Simulation summary

With harmonic transition-state theory on RPBE//rev-vdW-DF2, we obtain for the reaction Al(CH3CH(CH2)CH3)(EtCp)* → Al(EtCp)* + CH3CH(CH2)CH3* on Al-terminated Ni2Al3(10-11) a log10 of the reverse rate constant in s⁻¹ at 300 °C, per site at unit coverages of -0.8.
With harmonic transition-state theory on r2SCAN+rVV10//rev-vdW-DF2, we obtain for the reaction Ir(MeCp)(cod)* + O* → Ir(cyclo[CCH2CH2CHCHCH2CH2CH])(MeCp)* + OH* on Ir(111) (cod: 1,5-cyclooctadiene) (remark: the same calculation in rev-vdW-DF2 missed its lab check on barriers; an adsorbate's ring lies on the surface, and has nearly left its metal; a lower path, on which other bonds change too, may exist) a log10 of the reverse rate constant in s⁻¹ at 300 °C, per site at unit coverages of -17.9.
With harmonic transition-state theory on optB88-vdW//rev-vdW-DF2, we obtain for dissociation of adsorbed O₂ into 2 adsorbed O on Ru(10-15) precovered with 1.2 2,3-dimethylbutadiene per nm² (1.69 nm² cell, dmbd: 2,3-dimethylbutadiene) (remark: the same calculation in rev-vdW-DF2 missed its lab check on clean surfaces' barriers) a log10 of the reverse rate constant in s⁻¹ at 300 °C, per site at unit coverages of -18.5.
Calculations on the reaction MoO(Cp)* → Mo(Cp)* + O* on Mo(110) with harmonic transition-state theory on r2SCAN+rVV10//rev-vdW-DF2 (remark: the same calculation in rev-vdW-DF2 missed its lab check on barriers; an adsorbate's ring lies on the surface, and has nearly left its metal; the barrier may be too low, as DFT didn't follow the whole path) yield a log10 of the reverse rate constant in s⁻¹ at 300 °C, per site at unit coverages of 6.9.
With harmonic transition-state theory on r2SCAN+rVV10//rev-vdW-DF2, we obtain for the reaction RhCp(CO)2* → RhCp(CO)* + CO* on Rh(111) (remark: the same calculation in rev-vdW-DF2 missed its lab check on barriers; an adsorbate's ring lies on the surface, and has nearly left its metal; it probably has a faster way to split; the slab's lower magnetic state isn't used) a log10 of the reverse rate constant in s⁻¹ at 300 °C, per site at unit coverages of 5.9.
With harmonic transition-state theory on rev-vdW-DF2, we obtain for the Al(CH₃)₃* → Al(CH₃)₂* + CH₃* step on a mixed Al/Ni-terminated NiAl(110) slab carrying 3.2 co-adsorbed CH₂CHCH₂ per nm² (slab cell with a surface area of 0.94 nm²) (remark: this method missed its lab check on clean surfaces' barriers; the saddle has no imaginary mode on a rigid slab) a log10 of the reverse rate constant in s⁻¹ at 300 °C, per site at unit coverages of 6.7.